{"compound": "CaIrGa4(001) surface", "space_group": "Pmma", "system": "13.8-Å-thick slab", "method": "HISS", "near-Fermi-level density of states (DOS, window half-width ≈ 0.2 eV) [states/eV per atom]": 0.356}
{"compound": "BaCuBi", "space_group": "P-6m2", "method": "r2SCAN+SOC", "near-Fermi-level density of states (DOS, window half-width ≈ 0.2 eV) [states/eV per atom]": 0.256, "average vF [10⁵ m/s]": 2.248}
{"compound": "BaAu3Si", "space_group": "I4mm", "system": "(100) surface, 7.0 Å film", "method": "HSEsol+SOC", "near-Fermi-level density of states (DOS, window half-width ≈ 0.2 eV) [states/eV per atom]": 0.323}
{"compound": "ScTiCo2", "system": "(110)-oriented film, roughly 8 Å in thickness, outermost Sc sites occupied by Mg", "method": "HSE06 hybrid DFT", "near-Fermi-level density of states (DOS, window half-width ≈ 0.2 eV) [states/eV per atom]": 0.562}